1. Al7 As8 Ga1 in Pm: LDA ρ 3.967 g cm⁻³, average nearest-neighbor distance 2.441 angstrom, cell length a 6.909 angstrom, b 3.990 angstrom, unit-cell edge length c 13.23 angstrom, β (conventional cell) 100.0 deg
2. MnP-type PtSi, [100] axis strained uniaxially by +2%: PBE average DOS within approximately ±0.2 eV of the Fermi level 0.240 states/eV per atom